{"formula": "Al₆Sn₅", "sg": "R-3c, no. 167", "xc": "PBEsol", "remark": "doubtful: the gap is so narrow that the bands may be inverted", "hole effective mass mh* harmonically averaged over directions [mₑ]": 0.082}
{"formula": "RbIBr₂", "sg": "P6₃/mmc, no. 194", "xc": "PBEsol", "remark": "doubtful", "hole effective mass mh* harmonically averaged over directions [mₑ]": 1.902}
{"formula": "K₂TlAsI₆", "sg": "R3, no. 146", "xc": "LDA", "hole effective mass mh* harmonically averaged over directions [mₑ]": 0.218}
{"formula": "SrCdF4", "sg": "I41/a", "xc": "PBEsol+D3", "remark": "doubtful", "hole effective mass mh* harmonically averaged over directions [mₑ]": 4.078}
{"formula": "NaCuHgSnS₄", "sg": "I-4, no. 82", "xc": "r²SCAN+SOC", "hole effective mass mh* harmonically averaged over directions [mₑ]": 0.479}
{"formula": "Li6PO5I", "sg": "F-43m", "xc": "PBEsol", "remark": "doubtful", "hole effective mass mh* harmonically averaged over directions [mₑ]": 3.156}
{"formula": "KLi₅H₄At₂", "sg": "C222, no. 21", "xc": "r2SCAN", "remark": "doubtful", "hole effective mass mh* harmonically averaged over directions [mₑ]": 2.258}
{"formula": "Zn4TaPN6", "sg": "Cm", "xc": "mBJ", "hole effective mass mh* harmonically averaged over directions [mₑ]": 1.364}
{"formula": "Cd₂Al₂O₅", "sg": "R3m, no. 160", "xc": "LDA", "hole effective mass mh* harmonically averaged over directions [mₑ]": 2.519}
{"formula": "RbScC₂S₆", "sg": "R-3, no. 148", "xc": "PBEsol", "hole effective mass mh* harmonically averaged over directions [mₑ]": 1.202, "G_VRH [GPa]": 9.48, "polycrystalline Young's modulus (Hill) [GPa]": 25.30, "single-crystal elastic constant C11 [GPa]": 47.78, "single-crystal elastic constant C12 [GPa]": 15.98, "single-crystal elastic constant C13 [GPa]": 18.45}
{"formula": "Be₃MgS₂Se₂", "sg": "R3m, no. 160", "xc": "LAK", "hole effective mass mh* harmonically averaged over directions [mₑ]": 0.636}
{"formula": "BaIn₂O₄", "sg": "Fd-3m, no. 227", "xc": "r2SCAN", "remark": "doubtful", "hole effective mass mh* harmonically averaged over directions [mₑ]": 4.242}